Computed values

- CrTa₃Se₈, point defect As_Se (site 3 of 4) in a sheet, on 1 of 24 sublattice sites: GGA-PBEsol (remark: doubtful: it includes the strain energy of another functional's geometry) ΔE_sub 1.06 eV
- PtSeTe [P3m1], point defect Al_Pt, on 1 of 9 sublattice sites: PET-OMat-S (machine-learned potential) (remark: doubtful: it includes the strain energy of another functional's geometry) ΔE_sub 0.03 eV
- Mo₃ZrTe₈ [Pm], point defect Fe_Mo (site 2 of 3), on 1 of 6 sublattice sites: r²SCAN (remark: doubtful: it includes the strain energy of another functional's geometry) ΔE_sub 1.07 eV
- Hg2STe [R3m], As substituting for Te, 1 in 7: r²SCAN ΔE_sub 0.80 eV
- Sn₂SbCl [R-3m], point defect Br_Cl, on 1 of 7 sublattice sites: GGA-PBE ΔE_sub 0.18 eV
- Hf₂SSe₃ [P3m1], point defect P_S, on 1 of 4 sublattice sites: r²SCAN+D3(BJ) (remark: doubtful) ΔE_sub 2.71 eV
- WSeTe [P-6m2], point defect Bi_W (next to 6 Te), doped at 1 in 8, biaxially strained by -0.5% in the (0001) plane: PET-MAD-S 1.6 (machine-learned potential) (remark: doubtful: it includes the strain energy of another functional's geometry) ΔE_sub 3.15 eV
- SnRbCsI₆ [F-43m], point defect Al_Sn, on 1 of 4 sublattice sites: MACE-MPA-0 (machine-learned potential) ΔE_sub -0.30 eV
- Sr2RuSnO6 [I4/m], V substituting for Ru, 1 in 4: GGA-PBEsol ΔE_sub -4.81 eV
- SiGe [P2₁/m], point defect S_Ge (next to 3 Ge and 1 Si), +2% (001) biaxial strain ({110} of the parent cubic lattice), 1 out of 16 replaced: PET-OMat-S (machine-learned potential) ΔE_sub 1.00 eV
- WTaS₄ [P-6m2], point defect As_S (next to 3 Ta), on 1 of 16 sublattice sites: rev-vdW-DF2 ΔE_sub 2.39 eV
- C [Fd-3m], F substituting for C, 1 in 32: RPBE (remark: doubtful: it includes the strain energy of another functional's geometry) ΔE_sub 6.92 eV
- PtLi₂H₄ [I4/mmm], point defect Ag_Pt, on 1 of 4 sublattice sites: LAK ΔE_sub 3.97 eV
- CdSrF₄ [R-3m], point defect Sc_Sr, on 1 of 4 sublattice sites: GGA-PBE (remark: doubtful: it includes the strain energy of another functional's geometry) ΔE_sub 0.65 eV
- Sn₂Ag [Fm-3m], point defect Ga_Sn, on 1 of 16 sublattice sites: rev-vdW-DF2 (remark: doubtful: it includes the strain energy of another functional's geometry) ΔE_sub 0.07 eV
- AlSb [F-43m], Ge substituting for Sb, 1 in 16: GGA-PBE ΔE_sub 0.76 eV
- ilmenite-type MgGeO₃, point defect Zn_Mg, on 1 of 8 sublattice sites: PET-OMat-S (machine-learned potential) ΔE_sub 2.84 eV
- ScNaO₂ [I4₁/amd], point defect Zr_Sc, on 1 of 8 sublattice sites: PET-OMat-S (machine-learned potential) ΔE_sub 1.04 eV
- AlGaIn₃P₅ [R3m], point defect Hg_Ga, on 1 of 4 sublattice sites: GGA-PBEsol ΔE_sub 1.54 eV
- Mg₂SSe [R3m], point defect In_Mg (next to 3 S and 1 Se), on 1 of 14 sublattice sites: PBEsol+D3(BJ) (remark: doubtful: it includes the strain energy of another functional's geometry) ΔE_sub 2.63 eV
- GeSiCSn [P3m1], point defect Bi_Sn, on 1 of 9 sublattice sites: LDA (remark: doubtful: it includes the strain energy of another functional's geometry) ΔE_sub 1.63 eV
- PtSrAs [P6₃/mmc], point defect Ge_As, on 1 of 8 sublattice sites: PET-MAD-S 1.6 (machine-learned potential) ΔE_sub 0.54 eV
- SnHfSSe₃ [P3m1], point defect Sb_Se (site 1 of 3), on 1 of 12 sublattice sites: LAK (remark: doubtful: it includes the strain energy of another functional's geometry) ΔE_sub 3.23 eV
- Ga₂In₆PAs₇ [Pm], point defect Te_As (site 2 of 7), on 1 of 14 sublattice sites: r²SCAN (remark: doubtful) ΔE_sub 0.66 eV
- LiHS [Ama2], point defect Pb_Li, on 1 of 16 sublattice sites: r²SCAN+rVV10 (remark: doubtful: it includes the strain energy of another functional's geometry) ΔE_sub 3.74 eV
- WMo2Si6 [C222], P substituting for Si (next to 4 Mo, 5 Si and 1 W), 1 in 24: GGA-PBE (remark: doubtful: it includes the strain energy of another functional's geometry) ΔE_sub 1.05 eV
- Mo₃WS₈ [P-6m2], point defect As_S (site 4 of 4), on 1 of 24 sublattice sites: GGA-PBE (remark: doubtful: it includes the strain energy of another functional's geometry) ΔE_sub 2.09 eV
- Ta2O5 [Cmmm], Nb substituting for Ta, 1 in 8: GGA-PBE ΔE_sub 0.48 eV
- zinc-blende AlAs [F-43m], Si substituting for Al, 1 in 16: LAK (remark: doubtful: it includes the strain energy of another functional's geometry) ΔE_sub 2.52 eV
- Ga₃AlN₄ [P3m1], point defect O_N (site 4 of 4), on 1 of 16 sublattice sites: PBE+D3(BJ) (remark: doubtful: it includes the strain energy of another functional's geometry) ΔE_sub -0.87 eV
- In₂AgNa₃ [Fd-3m], point defect Cd_Ag, on 1 of 4 sublattice sites: rev-vdW-DF2 (remark: doubtful: it includes the strain energy of another functional's geometry) ΔE_sub 0.04 eV
- WHf₃Si₈ [Amm2], point defect Zr_Hf (site 2 of 2), on 1 of 12 sublattice sites: r²SCAN (remark: doubtful: the cells may differ in a second way, such as a distortion that only some of them made, so their differences needn't come from the stated change) ΔE_sub -0.52 eV